Task: estimate the HISS result for AsGaIn≡As• near Al₂O₃ on As-terminated In₀.₅Ga₀.₅As(001) (1.3 Å into the In0.5Ga0.5As from interface 1, the upper As-terminated (001) face of In0.5Ga0.5As against Al2O3, total charge -1, reaction: As-H → bare As + H in a nearby bond) (remark: one path at one site in one model; the bonds that change differ from those named; an end point may not be fully relaxed; may include a change elsewhere in the stack; the path dips below its end; not checked against measurements).
Answer: energy of the final state relative to the neutral passivated site alone and an electron at the conduction edge of In0.5Ga0.5As 0.61 eV